Formula  Space group  System  Method  Result  measured
chalcopyrite-type ZnSnSb2  -  Sn-site Al, 12.5% Al  LDA  unit-cell edge length a 6.184 Å; c lattice constant 12.47 Å; mean distance between the dopant and its 4 nearest neighbours 2.660 Å; relative change in mean atomic volume -1.394 %  -
WVS4  P-6m2, No. 187  -  PBE+D3(BJ)  unit-cell edge length a 3.149 Å; c lattice constant 11.85 Å  -
CsCl-type CoSi  -  Co-site Ir, 1 in 16  PBE  unit-cell edge length a 2.801 Å; mean distance between the dopant and its 8 nearest neighbours 2.507 Å; relative change in mean atomic volume 1.818 %  -
Zr2AlC MAX phase  P63/mmc  N substituting for C, 1 in 8  PBEsol  unit-cell edge length a 3.285 Å; c lattice constant 14.47 Å; mean distance between the dopant and its 6 nearest neighbours 2.261 Å; relative change in mean atomic volume -0.723 %  -
CdHgS2  P3m1  -  PBEsol  unit-cell edge length a 4.150 Å; c lattice constant 6.750 Å; mass per unit volume 6.220 g/cm^3; ⟨d_NN⟩ 2.534 Å; closest atom–atom distance 2.528 Å  -
rutile HfO2  P4_2/mnm, No. 136  -  PBEsol  unit-cell edge length a 4.811 Å; c lattice constant 3.198 Å; mass per unit volume 9.444 g/cm^3; ⟨d_NN⟩ 2.076 Å; closest atom–atom distance 2.076 Å  HfO2 (phase not stated): density = 10 g/cm³
NaO4I  C2/c  -  r²SCAN  unit-cell edge length a 7.496 Å; lattice constant b 11.77 Å; c lattice constant 5.300 Å  -
IrSn  P-3m1  -  PBE  unit-cell edge length a 4.035 Å; c lattice constant 5.656 Å  -
ordered Si1.5Ge1.5N4  Cc, No. 9  N-site Se (site 4 of 8), 1 in 16  PBEsol  unit-cell edge length a 8.210 Å; lattice constant b 14.45 Å; c lattice constant 5.768 Å; mean distance between the dopant and its 3 nearest neighbours 2.263 Å; relative change in mean atomic volume 6.916 %  -
TiCoNiSi3  R3m  Sc substituting for Ti, under -1% of biaxial strain in the (0001) plane (on the ordered crystal's own axes), 1 in 4  PBE  unit-cell edge length a 3.802 Å; c lattice constant 19.91 Å; mean distance between the dopant and its 10 nearest neighbours 2.665 Å; relative change in mean atomic volume 0.979 %  -
LiH2OBr  Cmcm  Te substituting for Br, 25% Te  PBEsol  unit-cell edge length a 8.629 Å; lattice constant b 7.985 Å; c lattice constant 7.408 Å; mean distance between the dopant and its 2 nearest neighbours 2.431 Å; relative change in mean atomic volume 4.348 %  -
Al2O3  R-3  F substituting for O, 1 in 24  PBEsol  unit-cell edge length a 4.868 Å; c lattice constant 13.52 Å; mean distance between the dopant and its 4 nearest neighbours 2.135 Å; relative change in mean atomic volume 2.441 %  -
TiVO4  P-42_1m, No. 113  vanadium-site Bi, 1 in 4  r²SCAN  unit-cell edge length a 4.658 Å; c lattice constant 6.010 Å; mean distance between the dopant and its 6 nearest neighbours 2.246 Å; relative change in mean atomic volume 7.385 %  -
scheelite LaNbO4  -  Nb-site Sn, 1 in 4  PBE  unit-cell edge length a 5.457 Å; c lattice constant 11.72 Å; mean distance between the dopant and its 4 nearest neighbours 1.992 Å; relative change in mean atomic volume 0.722 %  -
TaNb5N6  Pmm2, No. 25  -  PBEsol  unit-cell edge length a 2.933 Å; lattice constant b 8.580 Å; c lattice constant 5.078 Å  -
Ag3Bi  Pm-3m  -  LDA  unit-cell edge length a 4.236 Å  -